DFT results

Formula; Case; Method; Remark; Transition-state destabilisation relative to the clean surface, both energies referenced to the gas (positive = less stable) [eV]
reaction HCOOH* → HCO* + OH* on Ru(0001) precovered with 1.3 dmbd per nm²; 1.59 nm² cell, dmbd: 2,3-dimethylbutadiene; rev-vdW-DF2; "this method missed its lab check on clean surfaces' barriers; the clean surface's cell may differ in width"; -0.05
reaction AlH3(N(CH3)3)* → AlH2(N(CH3)3)* + H* on Al/Ni-terminated NiAl(110) precovered with 1.2 iPr-dad per nm²; 1.64 nm² cell, iPr-dad: 1,4-diisopropyl-1,4-diazabutadiene; optB88-vdW//rev-vdW-DF2; "the same calculation in rev-vdW-DF2 missed its lab check on clean surfaces' barriers; the clean surface's cell may differ in width"; 0.08
the reaction MoCp(CO)2(NO)* + O* → MoCp(CO)(NO)* + CO2* on Mo(110) precovered with 11.4 O per nm²; 1.75 nm² cell; RPBE//rev-vdW-DF2; "the layer has a lower arrangement that the search missed; the layer rearranges into a higher form than its reference, and a lower one may exist; the clean surface's cell may differ in width; the clean surface's value is doubtful"; 3.46
HCOOH* → CHOH* + O* on Rh(111) with 2.5 Me-amd per nm²; 1.57 nm² cell, Me-amd: N,N'-dimethylacetamidinate; rev-vdW-DF2; "this method missed its lab check on clean surfaces' barriers; the barrier may be too high, as the path starts above the reactants' lowest state; the clean surface's value is doubtful; the clean surface's cell may differ in width"; -0.12